Calculated properties

Crystal, Case, Method, Mixing enthalpy ΔH_mix with respect to GeSe and PbSe in the same 2D structure [meV atom⁻¹]
Pb3GeSe4, two-dimensional crystal, PET-OMAD-S (machine-learned potential), 18.81